Computed values

When RuO(MeCp) adsorbed on Ru(0001) is calculated with RPBE//rev-vdW-DF2 (remark: the same calculation in rev-vdW-DF2 missed its lab check), the formation energy (against Ru(s), CH4(g), H2O(g) and H2(g)) is 7.28 eV.

We ran optB88-vdW//rev-vdW-DF2 on Al(CH3)(ads) on Mo(110) (remark: the same calculation in rev-vdW-DF2 missed its lab check) and found that its formation energy (against Al(s), CH4(g) and H2(g)) is -0.73 eV.

When N on O's site in amorphous InGaZnO4 (cooled at 270 K/ps) (at an O site originally bonded to Ga at 1.87 Å, Zn at 2.03 Å, Zn at 2.05 Å, In at 2.26 Å, Fermi level at the conduction band minimum, against ½N2 and ½O2) is calculated with HISS (remark: a learned potential made the glass; not checked against measurements, and a related check on crystals missed; one site in one model), the formation energy (charge +1) is 6.47 eV and the formation energy (charge -1) is 3.23 eV.